1. WSi2C3(100) (I-4m2, tetragonal), 6.2 Å thick: DFT-r2SCAN (remark: doubtful: the gap is so narrow that the bands may be crossed or inverted) computed minimum direct band gap 0.375 eV